formula & symmetry & experiment & functional & result \\
\hline
C$_{15}$H$_{12}$BrFN$_2$O$_4$ & P1, no. 1 & - & r2SCAN+rVV10 shifted to the HSE06 gap & long-wavelength refractive index 1.76; electronic contribution to the dielectric constant 3.11; refractive index at a wavelength of 589 nm 1.80; Δn(λ → ∞) 0.255; birefringence value (Δn) at λ = 589 nm 0.284; Abbe value 26 \\
Rb$_2$NiTiS$_4$ & P$\bar{1}$, no. 2 & - & r2SCAN+rVV10 shifted to the HSE06 gap & long-wavelength refractive index 2.09; electronic contribution to the dielectric constant 4.39; refractive index at a wavelength of 589 nm 2.24; Δn(λ → ∞) 0.288; birefringence value (Δn) at λ = 589 nm 0.388; E$_{onset}$ (direct absorption, α = 1/μm) 2.59 eV \\
KOsBr$_6$ & R$\bar{3}$m, no. 166 & - & r2SCAN+rVV10 shifted to the HSE06 gap & long-wavelength refractive index 2.52; electronic contribution to the dielectric constant 6.34; refractive index at a wavelength of 589 nm 2.52; Δn(λ → ∞) 0.074; birefringence value (Δn) at λ = 589 nm 0.420; E$_{onset}$ (direct absorption, α = 1/μm) 1.53 eV \\
Bi$_2$OSe$_2$ & P4/nmm, no. 129 & - & r2SCAN shifted to the HSE06 gap with spin–orbit coupling & long-wavelength refractive index 4.83; electronic contribution to the dielectric constant 23.3; refractive index at a wavelength of 589 nm 3.47; Δn(λ → ∞) 1.978; birefringence value (Δn) at λ = 589 nm 0.017; E$_{onset}$ (direct absorption, α = 1/μm) 0.51 eV \\
YNb$_3$Se$_6$ & P6$_3$/mcm, no. 193 & - & r2SCAN shifted to the HSE06 gap & long-wavelength refractive index 3.48; electronic contribution to the dielectric constant 12.1; refractive index at a wavelength of 589 nm 4.42; Δn(λ → ∞) 0.533; birefringence value (Δn) at λ = 589 nm 1.384; E$_{onset}$ (direct absorption, α = 1/μm) 1.56 eV \\
Rb$_3$LiCe$_2$Se$_6$ & C2/m & - & r2SCAN+rVV10 shifted to the HSE06 gap & long-wavelength refractive index 2.39; electronic contribution to the dielectric constant 5.71; refractive index at a wavelength of 589 nm 3.00; Δn(λ → ∞) 0.224; birefringence value (Δn) at λ = 589 nm 0.685; E$_{onset}$ (direct absorption, α = 1/μm) 2.17 eV \\
Ca4YO(BO3)3 & Cm & size of the birefringence 0.043 (single crystal, at 532 nm); Ca4YO(BO3)3 (Cm): refractive index 1.6844 (single crystal, at 1061 nm, least principal value, Nd-doped) & r2SCAN shifted to the HSE06 gap & long-wavelength refractive index 1.71; electronic contribution to the dielectric constant 2.92; refractive index at a wavelength of 589 nm 1.73; Δn(λ → ∞) 0.030; birefringence value (Δn) at λ = 589 nm 0.031; Abbe value 59 \\
Cs$_2$PdCl$_2$F$_2$ & Cmmm, no. 65 & - & r2SCAN+rVV10 shifted to the HSE06 gap & long-wavelength refractive index 1.69; electronic contribution to the dielectric constant 2.86; refractive index at a wavelength of 589 nm 1.72; Δn(λ → ∞) 0.196; birefringence value (Δn) at λ = 589 nm 0.227; Abbe value 32 \\
MgSb$_2$Te$_4$ & R$\bar{3}$m, no. 166 & - & r2SCAN+rVV10 shifted to the HSE06 gap & long-wavelength refractive index 4.56; electronic contribution to the dielectric constant 20.8; refractive index at a wavelength of 589 nm 5.63; Δn(λ → ∞) 0.273; birefringence value (Δn) at λ = 589 nm 0.910; E$_{onset}$ (direct absorption, α = 1/μm) 1.10 eV \\
PdSiF6 & R-3 & - & r2SCAN shifted to the HSE06 gap & long-wavelength refractive index 1.52; electronic contribution to the dielectric constant 2.32; refractive index at a wavelength of 589 nm 1.54; Δn(λ → ∞) 0.006; birefringence value (Δn) at λ = 589 nm 0.007; Abbe value 53 \\
C$_{16}$H$_{28}$Cu$_4$I$_4$N$_4$O$_2$S$_2$ & P$\bar{1}$, no. 2 & - & r2SCAN+rVV10 shifted to the HSE06 gap & long-wavelength refractive index 1.83; electronic contribution to the dielectric constant 3.34; refractive index at a wavelength of 589 nm 1.87; Δn(λ → ∞) 0.099; birefringence value (Δn) at λ = 589 nm 0.110; Abbe value 26 \\
TiTcIrSn & F$\bar{4}$3m, no. 216 & - & r2SCAN shifted to the HSE06 gap & long-wavelength refractive index 4.83; electronic contribution to the dielectric constant 23.3; refractive index at a wavelength of 589 nm 5.81; E$_{onset}$ (direct absorption, α = 1/μm) 0.96 eV; theoretical absorption edge offset above E$_g$ 0.17 eV; E$_{onset}$ (direct absorption, α = 10/μm) 1.81 eV \\